1. monoclinic ZrO2, H interstitial defect complexed with substitutional Y on the Zr site, charge -1, spin 1/2, about C1 symmetry, nucleus: Zr with 7 O at 2.08 to 2.26 Å, 3.24 Å from the atom with the most spin: r²SCAN on HSE06 geometries (remark: hardly checked against measurements for such a metal; this charge is never the stable one; much of the isotropic part may be the PAW potential's error; the isotropic part is numerically unsure by about 3 MHz; the orbital term is left out, and may be large; the isotropic part lacks core polarization; in a test radical the isotropic part was over 25% off the all-electron value) isotropic hyperfine parameter a for zirconium-91 26.2 MHz
2. HfZrO4 (Pc), Al on Hf's site next to Y on Zr's site, polar orthorhombic phase, Hf and Zr in alternate (001) planes, charge -1, spin 1/2, about C1 symmetry, nucleus: Zr with 7 O at 2.00 to 2.31 Å, 3.2 Å from the atom with the most spin: DD-PBE0 on HSE06 geometries (remark: this charge is never the stable one; the isotropic part is numerically unsure by about 3 MHz; the isotropic part lacks core polarization) isotropic hyperfine parameter a for zirconium-91 1.53 MHz